Calculated properties

tetragonal BaAl₂SnO₆ (barium aluminum tin oxide) (P4/mmm), pressurized to 1.5 GPa by PBE => theoretical band gap 0.0 eV
Sr2ZrTiO6 (P4mm) by SevenNet-0 (machine-learned potential) => energy relative to the Pmm2 structure 5.95 meV/atom